Computed values

[DD-RSH-CAM with spin-orbit coupling] PbSnF4 (lead tin fluoride) [P4/mmm]: calculated electronic band gap = 5.39 eV [measured: PbSnF4 (fluorite, Fm-3m): band gap = 3.5 eV (quenched to room temperature)]